{"formula": "C49 zirconium disilicide", "xc": "GGA-PBEsol", "density of states within about 0.4 eV of the Fermi energy [states/eV per atom]": 0.267}
{"formula": "triclinic Zr3Hf3CN3", "sg": "P1, no. 1", "case": "neutral Hf vacancy (V_Hf) (site 3 of 3), 30-atom supercell", "xc": "HLE17", "density of states within about 0.4 eV of the Fermi energy [states/eV per atom]": 0.524}
{"formula": "hexagonal FeY6Te2", "sg": "P-62m, no. 189", "case": "Se substitutional on Te (Se_Te), site fraction 1/6", "xc": "SCAN+rVV10", "density of states within about 0.4 eV of the Fermi energy [states/eV per atom]": 0.857, "spin polarization around the Fermi energy [%]": 9.13, "total magnetization of the cell [μ_B]": 5.34, "largest single-site spin moment (m_max) [μ_B]": 2.509}
{"formula": "orthorhombic Cu7Ag", "sg": "Cmmm, no. 65", "case": "Li substitutional on Ag (Li_Ag), site fraction 1/4", "xc": "r²SCAN", "density of states within about 0.4 eV of the Fermi energy [states/eV per atom]": 0.281}
{"formula": "fct PtCo", "case": "Rh substitutional on Pt (Rh_Pt), site fraction 1/16", "xc": "r²SCAN", "density of states within about 0.4 eV of the Fermi energy [states/eV per atom]": 0.849, "spin polarization around the Fermi energy [%]": -63.68, "total magnetization of the cell [μ_B]": 38.72, "largest single-site spin moment (m_max) [μ_B]": 2.121}
{"formula": "Ti2MoAl2", "sg": "P-1", "xc": "GGA-PBEsol", "density of states within about 0.4 eV of the Fermi energy [states/eV per atom]": 0.716}
{"formula": "tetragonal PbAl15Ir8Ta8", "sg": "I4mm, no. 107", "xc": "HSEsol", "density of states within about 0.4 eV of the Fermi energy [states/eV per atom]": 0.221}
{"formula": "D019 InTi3", "xc": "GGA-PBEsol", "density of states within about 0.4 eV of the Fermi energy [states/eV per atom]": 1.241}
{"formula": "tetragonal AlW6Ta", "sg": "P4/mmm, no. 123", "case": "neutral Ta vacancy (V_Ta), 32-atom supercell", "xc": "r²SCAN+SOC", "density of states within about 0.4 eV of the Fermi energy [states/eV per atom]": 0.629}
{"formula": "orthorhombic Ta2TiZrN4", "sg": "Pmm2, no. 25", "case": "Pb substitutional on Ti (Pb_Ti), site fraction 1/4", "xc": "HSE", "density of states within about 0.4 eV of the Fermi energy [states/eV per atom]": 0.263}
{"formula": "La2Pd4GaAl3", "sg": "C222", "xc": "r²SCAN", "density of states within about 0.4 eV of the Fermi energy [states/eV per atom]": 0.623}
{"formula": "GeBiTe3", "sg": "P21/m", "xc": "r²SCAN+rVV10", "density of states within about 0.4 eV of the Fermi energy [states/eV per atom]": 0.479}
{"formula": "tetragonal Ag8Ni", "sg": "I4/mmm, no. 139", "case": "Pd substitutional on Ag (Pd_Ag) (next to 10 Ag and 2 Ni), site fraction 1/24", "xc": "GGA-PBEsol", "density of states within about 0.4 eV of the Fermi energy [states/eV per atom]": 0.505}
{"formula": "monoclinic Sn2PtLa", "sg": "P21/m, no. 11", "xc": "HSE", "density of states within about 0.4 eV of the Fermi energy [states/eV per atom]": 0.299}
{"formula": "monoclinic CaSr4B3PN5", "sg": "Pm, no. 6", "case": "distant pair", "xc": "GGA-PBEsol", "density of states within about 0.4 eV of the Fermi energy [states/eV per atom]": 0.095}
{"formula": "rhombohedral ordered Zr0.4Ti0.6C", "sg": "R-3m, no. 166", "case": "neutral Ti vacancy (V_Ti) (site 2 of 2), 40-atom supercell", "xc": "HSE", "density of states within about 0.4 eV of the Fermi energy [states/eV per atom]": 0.198}
{"formula": "trigonal Ti5WC4Si2", "sg": "P3m1, no. 156", "xc": "HISS", "density of states within about 0.4 eV of the Fermi energy [states/eV per atom]": 0.229}
{"formula": "monoclinic Ge4Si9C", "sg": "Cm, no. 8", "case": "neutral Ge vacancy (V_Ge) (next to 1 Ge and 3 Si), 28-atom supercell", "xc": "mBEEF", "remark": "doubtful: a label or description may not fit the structure that was computed", "density of states within about 0.4 eV of the Fermi energy [states/eV per atom]": 0.176}
{"formula": "triclinic Cu13Au2", "sg": "P-1, no. 2", "case": "Pd substitutional on Au (Pd_Au), site fraction 1/4", "xc": "r²SCAN", "density of states within about 0.4 eV of the Fermi energy [states/eV per atom]": 0.288}
{"formula": "tetragonal Pd9Ti2Ge", "sg": "P4/mmm, no. 123", "xc": "LDA", "density of states within about 0.4 eV of the Fermi energy [states/eV per atom]": 0.368}
{"formula": "cubic AgPdSc2", "sg": "Fm-3m, no. 225", "case": "neutral Ag vacancy (V_Ag), 32-atom supercell", "xc": "GGA-PBEsol", "density of states within about 0.4 eV of the Fermi energy [states/eV per atom]": 0.873}
{"formula": "cubic Cu5U", "sg": "F-43m, no. 216", "xc": "r²SCAN", "density of states within about 0.4 eV of the Fermi energy [states/eV per atom]": 1.552}
{"formula": "tetragonal NiIrBaAs2", "sg": "I-4m2, no. 119", "case": "neutral Ba vacancy (V_Ba), 25-atom supercell", "xc": "LDA", "density of states within about 0.4 eV of the Fermi energy [states/eV per atom]": 0.770}
{"formula": "MnCoPdAu6", "sg": "Cm", "xc": "GGA-PBEsol", "density of states within about 0.4 eV of the Fermi energy [states/eV per atom]": 0.679, "spin polarization around the Fermi energy [%]": -55.42, "isotropic shear modulus μ (Hill approximation) [GPa]": 42.70, "Young's modulus (Voigt–Reuss–Hill average) [GPa]": 118.4, "Γ-point frequency of the computational cell's topmost phonon branch [cm⁻¹]": 191.8, "largest single-site spin moment (m_max) [μ_B]": 4.010}
{"formula": "tetragonal Pd7ZrAs2", "sg": "I4/mmm, no. 139", "xc": "OFR2", "density of states within about 0.4 eV of the Fermi energy [states/eV per atom]": 0.438}
{"formula": "L12 TiPt3", "sg": "Pm-3m", "case": "In substituting for Pt, 16.7% In", "xc": "HSE", "remark": "doubtful: the average over energy may be far from the value at the Fermi level itself, and can even change the other way", "density of states within about 0.4 eV of the Fermi energy [states/eV per atom]": 0.632}
{"formula": "delta-Ni2Al3", "xc": "HSE", "density of states within about 0.4 eV of the Fermi energy [states/eV per atom]": 0.215}
{"formula": "WInO4", "sg": "Cmmm", "xc": "GGA-PBEsol", "density of states within about 0.4 eV of the Fermi energy [states/eV per atom]": 0.248}
{"formula": "orthorhombic InHf3N", "sg": "Cmcm, no. 63", "case": "Pb substitutional on In (Pb_In), site fraction 1/6", "xc": "HSE", "density of states within about 0.4 eV of the Fermi energy [states/eV per atom]": 0.365}
{"formula": "B2 RuTi", "sg": "Pm-3m, no. 221", "case": "Y substitutional on Ru (Y_Ru), site fraction 1/16", "xc": "GGA-PBEsol", "density of states within about 0.4 eV of the Fermi energy [states/eV per atom]": 0.495}
{"formula": "hexagonal HfBe2", "sg": "P6/mmm, no. 191", "case": "Sc substitutional on Hf (Sc_Hf), site fraction 1/12", "xc": "r²SCAN+SOC", "density of states within about 0.4 eV of the Fermi energy [states/eV per atom]": 0.524}
{"formula": "tetragonal Ni2PdPtSi2", "sg": "P4mm, no. 99", "case": "neutral Si antisite on the Pt site (Si_Pt), 24-atom supercell", "xc": "LAK", "density of states within about 0.4 eV of the Fermi energy [states/eV per atom]": 0.303}